Calculated properties

Be₂MgTe₃ [#9] was studied in HSEsol, where its volume per atom equals 25.2 Å3/atom.

HfCdPbCaO₆ [#146] was studied in r²SCAN, where its shear modulus G equals 51 GPa and its modulus of elasticity equals 135 GPa.

Within r2SCAN+rVV10, Cs₅As₃O₁₀ [#15] is found to have a net magnetization of 0.00 μB per atom.

a ReCaO₄(111) slab [#14] was studied in r²SCAN, where its surface energy σ equals 0.68 J/m2.

Within r2SCANh, W₄OsTe₁₁O₄₈ [#2] (remark: the magnetic order is undecided) is found to have a net magnetization of 0.03 μB per atom.

Within HSE, La₂N₃ [#220] is found to have a computed Eg (direct) of 1.00 eV.

Within r²SCAN, SnMg₁₅Te₁₆ [#217] is found to have a volume per atom of 34.5 Å3/atom.

Within r²SCAN, NiFeAs [#6] is found to have a shear modulus G of 52 GPa and a modulus of elasticity of 139 GPa.